tetragonal CdMg2S3 in I-4m2 by PET-OMAD-S (machine-learned potential) (remark: without LO-TO splitting) → highest-frequency Γ mode without LO–TO splitting 363 cm⁻¹